First-principles data

mBEEF gives PbMn3 (P4mm) a density of states within about 0.4 eV of the Fermi level of 0.750 states/eV per atom and a largest spin moment on one atom of 3.992 μB.